## monoclinic Mn2NiPtS4O16 [C2/m, No. 12]
DFT (PBEsol) results
calculated energy band gap: 0.2 eV

## PtAuGa2 [P-3m1], Si substituting for Ga, 16.7% Si
DFT (r2SCAN) results
D(E) averaged from about 0.4 eV below to about 0.4 eV above EF: 0.385 states/eV per atom

## monoclinic HgZn4S3Te2 [Cm, No. 8], neutral vacancy on the Zn sublattice (VZn) (next to 4 S), relative to the pure elements, supercell of 30 atoms
hybrid DFT (HSE06) results
remark: doubtful: it includes the strain energy of another functional's geometry
defect formation energy: 3.9 eV

## tetragonal MnIr4(110) slab [I4/m, No. 87], 12.7-Å-thick slab
hybrid DFT (HSE06) results
remark: not the ground state
electron work function: 5.1 eV

## orthorhombic CsK2Cl3(010) slab [Immm, No. 71], 13.1-Å-thick slab
optPBE-vdW results
ionization potential (IP): 6.1 eV

## TiAgAuGa [P4/nmm]
DFT (LDA) results
remark: doubtful: it includes the strain energy of another functional's geometry
formation energy from the elements: -0.2 eV per atom

## orthorhombic BaSrCdAs2(100) slab [Cmc21, No. 36], 9.0-Å-thick slab
HSEsol results
calculated direct band gap: 1.065 eV

## Ca4BiTe2I [I4/mmm]
PET-MAD-S 1.6 (machine-learned potential) results
frequency of the lowest Γ-point optical mode (negative values denote imaginary frequencies): 50.91 cm⁻¹

## trigonal Hf2TiTe6 [P-3m1, No. 164], neutral vacancy on the Te sublattice (VTe) (site 1 of 3), 36-atom supercell
HSE06+D3(BJ) results
D(E) averaged from about 0.4 eV below to about 0.4 eV above EF: 0.283 states/eV per atom

## Sc5Pd2Au [I4/mcm]
AM05 results
D(E) averaged from about 0.4 eV below to about 0.4 eV above EF: 1.206 states/eV per atom

## AcAt3, (0001)-cut slab, thickness of about 12 Å, with substitution of the outermost At by Cl
DFT (r2SCAN) results
ionization potential (IP): 5.1 eV

## monoclinic MgSc2Br6 [C2/m, No. 12], isolated sheet, 2 ML
rVV10 results
cleavage energy Ecl: 0.3 J/m2